DFT results

According to harmonic transition-state theory on rev-vdW-DF2, the dissociation of adsorbed AlH(CH3)2 into adsorbed Al(CH3)2 and H on the Cl-covered, Al-terminated RuAl(100) surface (5.6 Cl nm⁻²) (1.07 nm² cell) (remark: this method missed its lab check on clean surfaces' barriers; the barrier may be too high, as the path starts above the reactants' lowest state; the search may have missed a lower arrangement of the layer) has a log10 of the forward rate coefficient in s⁻¹ at 200 °C of 4.3, a log10 of the forward rate coefficient in s⁻¹ at 300 °C of 6.0, a log10 of the forward rate coefficient in s⁻¹ at 400 °C of 7.1, a log₁₀(k_−1/s⁻¹), reverse step, per site with θ = 1 for each reacting adsorbate, T = 300 °C of 4.6 and a log10(reaction probability per collision from the gas) at 300 °C, site blocking by the layer ignored of 0.0.
At the harmonic transition-state theory on rev-vdW-DF2 level, the loss of one F atom from adsorbed IrF6 to the Ir(211) surface, leaving IrF5* and F*, at an oxygen precoverage of 7.3 atoms per nm² (1.09 nm² cell) (remark: this method missed its lab check on clean surfaces' barriers; the layer rearranges into a higher form than its reference, and a lower one may exist; may be too fast, as any rise to the separated fragments isn't counted) shows a log10 of the forward rate coefficient in s⁻¹ at 200 °C of 3.0, a log10 of the forward rate coefficient in s⁻¹ at 300 °C of 4.7 and a log10 of the forward rate coefficient in s⁻¹ at 400 °C of 5.9.
According to harmonic transition-state theory on r2SCAN+rVV10//rev-vdW-DF2, the reaction CoH(PF3)4* → CoH(PF3)3* + PF3* on Si-terminated CoSi2(111) precovered with 4.0 CH3 per nm² (1.49 nm² cell) (remark: the same calculation in rev-vdW-DF2 missed its lab check on clean surfaces' barriers; the barrier may be too high, as the path starts above the reactants' lowest state; the layer rearranges into a higher form than its reference, and a lower one may exist; may be too fast, as any rise to the separated fragments isn't counted) has a log10 of the forward rate coefficient in s⁻¹ at 200 °C of -8.8, a log10 of the forward rate coefficient in s⁻¹ at 300 °C of -4.9, a log10 of the forward rate coefficient in s⁻¹ at 400 °C of -2.1 and a log10(reaction probability per collision from the gas) at 300 °C, site blocking by the layer ignored of -19.1.
At the harmonic transition-state theory on r2SCAN+rVV10//rev-vdW-DF2 level, the reaction Ru(CH3)Cp(CO)2* → Ru(CH3)(CO)2* + (Cp)* on Ru(0001) precovered with 7.5 CO per nm² (1.59 nm² cell) (remark: the same calculation in rev-vdW-DF2 missed its lab check on clean surfaces' barriers; the barrier may be too high, as the path starts above the reactants' lowest state; the path may rise further; only an estimate, as no saddle converged; may be too fast, as any rise to the separated fragments isn't counted) shows a log10 of the forward rate coefficient in s⁻¹ at 200 °C of 0.6, a log10 of the forward rate coefficient in s⁻¹ at 300 °C of 2.8, a log10 of the forward rate coefficient in s⁻¹ at 400 °C of 4.3 and a log10(reaction probability per collision from the gas) at 300 °C, site blocking by the layer ignored of 0.0.
At the harmonic transition-state theory on optB88-vdW//rev-vdW-DF2 level, the reaction Al(iPr-amd)(C2H5)* → Al(iPr-amd)* + C2H5* on Al-terminated NiAl(100) (iPr-amd: N,N'-diisopropylacetamidinate) (remark: the same calculation in rev-vdW-DF2 missed its lab check on barriers; the barrier may be far too high, as the top wasn't joined to the reactant; no saddle, as the path falls straight to the products) shows a log10 of the forward rate coefficient in s⁻¹ at 200 °C of 2.9, a log10 of the forward rate coefficient in s⁻¹ at 300 °C of 5.0, a log10 of the forward rate coefficient in s⁻¹ at 400 °C of 6.5 and a log₁₀(k_−1/s⁻¹), reverse step, per site with θ = 1 for each reacting adsorbate, T = 300 °C of 4.2.
At the harmonic transition-state theory on optB88-vdW//rev-vdW-DF2 level, transfer of the cyclic CCHCHCHCH ligand from adsorbed Ni(cyclo[CCHCHCHCH])(NO) to the Ni(111) surface, giving Ni(NO)* and cyclo[CCHCHCHCH]* (remark: the same calculation in rev-vdW-DF2 missed its lab check on barriers; a ligand is bound by another atom than usual; an adsorbate's ring lies on the surface, and has nearly left its metal; close to its periodic image, so may depend on the cell's size) shows a log10 of the forward rate coefficient in s⁻¹ at 200 °C of 0.2, a log10 of the forward rate coefficient in s⁻¹ at 300 °C of 2.4 and a log10 of the forward rate coefficient in s⁻¹ at 400 °C of 4.0.
At the harmonic transition-state theory on optB88-vdW//rev-vdW-DF2 level, the reaction Si3H8* → SiH3SiHSiH3* + H* on Si-terminated PtSi(011) (axes b < a < c) precovered with 3.8 CH2CHCH2 per nm² (1.58 nm² cell) (remark: the same calculation in rev-vdW-DF2 missed its lab check on clean surfaces' barriers) shows a log10 of the forward rate coefficient in s⁻¹ at 200 °C of -2.4, a log10 of the forward rate coefficient in s⁻¹ at 300 °C of -0.1, a log10 of the forward rate coefficient in s⁻¹ at 400 °C of 1.6, a log₁₀(k_−1/s⁻¹), reverse step, per site with θ = 1 for each reacting adsorbate, T = 300 °C of -4.8 and a log10(reaction probability per collision from the gas) at 300 °C, site blocking by the layer ignored of -11.3.
At the harmonic transition-state theory on optB88-vdW//rev-vdW-DF2 level, the fragmentation of adsorbed SiI3N(CH3)2 into N(CH3)2 and SiI3 adspecies on Si-terminated Mo5Si3(110) (remark: the same calculation in rev-vdW-DF2 missed its lab check on barriers; the path may rise further; only an estimate, as no saddle converged) shows a log10 of the forward rate coefficient in s⁻¹ at 200 °C of 11.8, a log10 of the forward rate coefficient in s⁻¹ at 300 °C of 11.8, a log10 of the forward rate coefficient in s⁻¹ at 400 °C of 11.8, a log₁₀(k_−1/s⁻¹), reverse step, per site with θ = 1 for each reacting adsorbate, T = 300 °C of -1.4 and a log10 of the reactive sticking coefficient at 300 °C of 0.0.
According to harmonic transition-state theory on r2SCAN+rVV10//rev-vdW-DF2, the elementary step *Al(CH3) + *H → *Al + *CH4 over Rh(100) (remark: the same calculation in rev-vdW-DF2 missed its lab check on barriers) has a log10 of the forward rate constant in site⁻¹ s⁻¹ at 200 °C and unit coverages of -3.1, a log10 of the forward rate constant in site⁻¹ s⁻¹ at 300 °C and unit coverages of -0.4, a log10 of the forward rate constant in site⁻¹ s⁻¹ at 400 °C and unit coverages of 1.6 and a log₁₀(k_−1/s⁻¹), reverse step, per site with θ = 1 for each reacting adsorbate, T = 300 °C of 3.0.
At the harmonic transition-state theory on optB88-vdW//rev-vdW-DF2 level, Al(N(CH3)2)3(ad) + CoCl2(ad) → Al(N(CH3)2)3Cl(ad) + CoCl(ad) on CoAl(110) (Al/Co-terminated) (remark: the same calculation in rev-vdW-DF2 missed its lab check on barriers; the program warned about an electronic state; the barrier may be far too high, as the path may not begin at the reactant's lowest pose) shows a log10 of the forward rate constant in site⁻¹ s⁻¹ at 200 °C and unit coverages of 3.0, a log10 of the forward rate constant in site⁻¹ s⁻¹ at 300 °C and unit coverages of 4.7, a log10 of the forward rate constant in site⁻¹ s⁻¹ at 400 °C and unit coverages of 5.8 and a log₁₀(k_−1/s⁻¹), reverse step, per site with θ = 1 for each reacting adsorbate, T = 300 °C of 6.5.
According to harmonic transition-state theory on rev-vdW-DF2, loss of one H atom from adsorbed CHOH to the surface, forming COH* and H*, on Al-terminated Ni2Al3(10-11) (remark: this method missed its lab check on barriers) has a log10 of the forward rate coefficient in s⁻¹ at 200 °C of -0.9, a log10 of the forward rate coefficient in s⁻¹ at 300 °C of 1.6, a log10 of the forward rate coefficient in s⁻¹ at 400 °C of 3.5 and a log₁₀(k_−1/s⁻¹), reverse step, per site with θ = 1 for each reacting adsorbate, T = 300 °C of 0.1.
At the harmonic transition-state theory on r2SCAN+rVV10//rev-vdW-DF2 level, the ALD surface step H2O* + Cl* → HCl* + OH* on Mo(110) with 8.9 nm⁻² of preadsorbed Cl (1.12 nm² cell) (remark: the same calculation in rev-vdW-DF2 missed its lab check on clean surfaces' barriers; the layer rearranges into a higher form than its reference, and a lower one may exist) shows a log10 of the forward rate constant in site⁻¹ s⁻¹ at 200 °C and unit coverages of 3.8, a log10 of the forward rate constant in site⁻¹ s⁻¹ at 300 °C and unit coverages of 4.7, a log10 of the forward rate constant in site⁻¹ s⁻¹ at 400 °C and unit coverages of 5.4 and a log₁₀(k_−1/s⁻¹), reverse step, per site with θ = 1 for each reacting adsorbate, T = 300 °C of 5.2.
At the harmonic transition-state theory on r2SCAN+rVV10//rev-vdW-DF2 level, the reaction SiH2I2* → SiHI2* + H* on Ni/Si-terminated NiSi(111) precovered with 1.9 (EtCp) per nm² (1.54 nm² cell) (remark: the same calculation in rev-vdW-DF2 missed its lab check on clean surfaces' barriers; the saddle has no imaginary mode on a rigid slab) shows a log10 of the forward rate coefficient in s⁻¹ at 200 °C of 12.0, a log10 of the forward rate coefficient in s⁻¹ at 300 °C of 12.0, a log10 of the forward rate coefficient in s⁻¹ at 400 °C of 12.0, a log₁₀(k_−1/s⁻¹), reverse step, per site with θ = 1 for each reacting adsorbate, T = 300 °C of 2.4 and a log10(reaction probability per collision from the gas) at 300 °C, site blocking by the layer ignored of 0.0.
At the harmonic transition-state theory on r2SCAN+rVV10//rev-vdW-DF2 level, the reaction Hf(N(CH3)2)2(NH2)(Cp)* → Hf(N(CH3)2)2(Cp)* + NH2* on Hf/N-terminated HfN(100) (remark: the same calculation in rev-vdW-DF2 missed its lab check on barriers) shows a log10 of the forward rate coefficient in s⁻¹ at 200 °C of 3.4, a log10 of the forward rate coefficient in s⁻¹ at 300 °C of 5.1, a log10 of the forward rate coefficient in s⁻¹ at 400 °C of 6.4 and a log₁₀(k_−1/s⁻¹), reverse step, per site with θ = 1 for each reacting adsorbate, T = 300 °C of 6.8.
At the harmonic transition-state theory on rev-vdW-DF2 level, the reaction Cu(P(CH3)3)(Cp)* + H* → Cu(P(CH3)3)* + CpH* on Al-terminated θ-CuAl2(001) precovered with 16.4 H per nm² (1.83 nm² cell) (remark: this method missed its lab check on clean surfaces' barriers; the surface itself rearranges; the layer rearranges into a higher form than its reference, and a lower one may exist; the barrier may be too high, as the path starts above the reactants' lowest state; may include a further rebuilding of the surface; DFT didn't follow the whole path; may be too fast, as any rise to the separated fragments isn't counted) shows a log10 of the forward rate constant in site⁻¹ s⁻¹ at 200 °C and unit coverages of 5.5, a log10 of the forward rate constant in site⁻¹ s⁻¹ at 300 °C and unit coverages of 7.1 and a log10 of the forward rate constant in site⁻¹ s⁻¹ at 400 °C and unit coverages of 8.2.
According to harmonic transition-state theory on optB88-vdW//rev-vdW-DF2, the cleavage of AlH(CH3)* into Al(CH3)* and H* on Al/Cu-terminated η2-CuAl(001) (setting with b shortest and a longest) (remark: the same calculation in rev-vdW-DF2 missed its lab check on barriers) has a log10 of the forward rate coefficient in s⁻¹ at 200 °C of 4.7, a log10 of the forward rate coefficient in s⁻¹ at 300 °C of 6.3, a log10 of the forward rate coefficient in s⁻¹ at 400 °C of 7.4 and a log₁₀(k_−1/s⁻¹), reverse step, per site with θ = 1 for each reacting adsorbate, T = 300 °C of 8.4.
According to harmonic transition-state theory on optB88-vdW//rev-vdW-DF2, Si3H8(ad) → SiH3SiHSiH3(ad) + H(ad) on Co/Si-terminated CoSi(100) precovered with PF3 at 4.3 × 10¹⁴ cm⁻² (1.17 nm² cell) (remark: the same calculation in rev-vdW-DF2 missed its lab check on clean surfaces' barriers; further bonds break past the saddle) has a log10 of the forward rate coefficient in s⁻¹ at 200 °C of -3.1, a log10 of the forward rate coefficient in s⁻¹ at 300 °C of -0.5, a log10 of the forward rate coefficient in s⁻¹ at 400 °C of 1.3 and a log10(reaction probability per collision from the gas) at 300 °C, site blocking by the layer ignored of -7.7.
According to harmonic transition-state theory on r2SCAN+rVV10//rev-vdW-DF2, the decomposition of chemisorbed or physisorbed SiIN(CH3)2 to surface-bound SiN(CH3)2 and I on Si/Ti-terminated Ti5Si3(0001) (remark: the same calculation in rev-vdW-DF2 missed its lab check on barriers; run without spin, with rev-vdW-DF2's change with spin added; the program warned about an electronic state) has a log10 of the forward rate coefficient in s⁻¹ at 200 °C of 1.3, a log10 of the forward rate coefficient in s⁻¹ at 300 °C of 3.3, a log10 of the forward rate coefficient in s⁻¹ at 400 °C of 4.7 and a log₁₀(k_−1/s⁻¹), reverse step, per site with θ = 1 for each reacting adsorbate, T = 300 °C of -5.7.
According to harmonic transition-state theory on RPBE//rev-vdW-DF2, the reaction cyclo[C(C)CHCHCHCH]* → CHCHC(C)CHCH* on Si-terminated HfSi(210) (axes b < c < a) has a log10 of the forward rate coefficient in s⁻¹ at 200 °C of -2.9, a log10 of the forward rate coefficient in s⁻¹ at 300 °C of -0.1, a log10 of the forward rate coefficient in s⁻¹ at 400 °C of 1.9 and a log10(k_rev/s⁻¹) at 300 °C of 5.2.
According to harmonic transition-state theory on RPBE//rev-vdW-DF2, SiHCl3(ads) → SiHCl2(ads) + Cl(ads) on MoSi2(112) (tetragonal, Si termination, I precoverage 5.6 nm⁻²) (1.24 nm² cell) (remark: the surface itself rearranges; the barrier may be too high, as the path starts above the reactants' lowest state; the layer rearranges into a higher form than its reference, and a lower one may exist; the search may have missed a lower arrangement of the layer; the reactant is unbound in this method, so this means little) has a log10 of the forward rate coefficient in s⁻¹ at 200 °C of -18.2, a log10 of the forward rate coefficient in s⁻¹ at 300 °C of -13.0 and a log10 of the forward rate coefficient in s⁻¹ at 400 °C of -9.3.
According to harmonic transition-state theory on RPBE//rev-vdW-DF2, the reaction PFO* → PF* + O* on Pt(111) has a log10 of the forward rate coefficient in s⁻¹ at 200 °C of -8.9, a log10 of the forward rate coefficient in s⁻¹ at 300 °C of -5.1, a log10 of the forward rate coefficient in s⁻¹ at 400 °C of -2.4 and a log₁₀(k_−1/s⁻¹), reverse step, per site with θ = 1 for each reacting adsorbate, T = 300 °C of 2.7.
According to harmonic transition-state theory on rev-vdW-DF2, the Al(CH3)3I* → Al(CH3)3* + I* step on Al-terminated D0₂₃-ZrAl3(110) (remark: this method missed its lab check on barriers; an adsorbate has partly split; only an estimate, as no saddle converged) has a log10 of the forward rate coefficient in s⁻¹ at 200 °C of 11.7, a log10 of the forward rate coefficient in s⁻¹ at 300 °C of 11.9 and a log10 of the forward rate coefficient in s⁻¹ at 400 °C of 12.1.
At the harmonic transition-state theory on r2SCAN+rVV10//rev-vdW-DF2 level, the reaction SiOC(CH3)(CHC(CH3)(O))* → acac* + Si* on Sc/Si-terminated ScSi(010) (axes c < a < b) (acac: acetylacetonate) (remark: the same calculation in rev-vdW-DF2 missed its lab check on barriers) shows a log10 of the forward rate coefficient in s⁻¹ at 200 °C of 10.8, a log10 of the forward rate coefficient in s⁻¹ at 300 °C of 11.2, a log10 of the forward rate coefficient in s⁻¹ at 400 °C of 11.4 and a log₁₀(k_−1/s⁻¹), reverse step, per site with θ = 1 for each reacting adsorbate, T = 300 °C of 1.6.
According to harmonic transition-state theory on RPBE//rev-vdW-DF2, the dissociation of adsorbed SiHCl3 into adsorbed SiHCl2 and Cl on the Ta-covered, Si-terminated TaSi2(10-12) surface (17.7 Ta nm⁻²) (1.53 nm² cell) (remark: an adsorbed state may be short-lived; it may split as it lands; the layer has a lower arrangement that the search missed; the saddle is mainly another motion than the bond's breaking; further bonds break past the saddle) has a log10 of the forward rate coefficient in s⁻¹ at 200 °C of 11.3, a log10 of the forward rate coefficient in s⁻¹ at 300 °C of 11.5 and a log10 of the forward rate coefficient in s⁻¹ at 400 °C of 11.8.
According to harmonic transition-state theory on r2SCAN+rVV10//rev-vdW-DF2, the reaction Ir(acac)(CO)* → Ir(acac)* + CO* on Si-terminated IrSi(011) (axes b < a < c) (acac: acetylacetonate) (remark: the same calculation in rev-vdW-DF2 missed its lab check on barriers) has a log10 of the forward rate coefficient in s⁻¹ at 200 °C of -4.9, a log10 of the forward rate coefficient in s⁻¹ at 300 °C of -1.8, a log10 of the forward rate coefficient in s⁻¹ at 400 °C of 0.3 and a log₁₀(k_−1/s⁻¹), reverse step, per site with θ = 1 for each reacting adsorbate, T = 300 °C of 8.6.
According to harmonic transition-state theory on rev-vdW-DF2, SiH3N(CH3)2(ads) → N(CH3)2(ads) + SiH3(ads) on Mo3Si(110) (Si termination, O precoverage 16.3 nm⁻²) (1.35 nm² cell) (remark: this method missed its lab check on clean surfaces' barriers; the surface itself rearranges; the layer rearranges into a lower form than its reference; it may split as it lands; the barrier may be too high, as the path starts above the reactants' lowest state; counts from the reactant's rearranged layer; the top may be too high, as its layer is in a higher form than the reactant's; the search may have missed a lower arrangement of the layer; may include a further rebuilding of the surface; may be too fast, as any rise to the separated fragments isn't counted) has a log10 of the forward rate coefficient in s⁻¹ at 200 °C of -12.7, a log10 of the forward rate coefficient in s⁻¹ at 300 °C of -8.3 and a log10 of the forward rate coefficient in s⁻¹ at 400 °C of -5.2.
At the harmonic transition-state theory on rev-vdW-DF2 level, the splitting of adsorbed Al(C2H5)2Cp into adsorbed Al(C2H5)2 and adsorbed cyclopentadienyl on Al/Ir-terminated IrAl(110) (remark: this method missed its lab check on barriers; an adsorbate's ring lies on the surface, and has nearly left its metal) shows a log10 of the forward rate coefficient in s⁻¹ at 200 °C of 6.7, a log10 of the forward rate coefficient in s⁻¹ at 300 °C of 8.2 and a log10 of the forward rate coefficient in s⁻¹ at 400 °C of 9.2.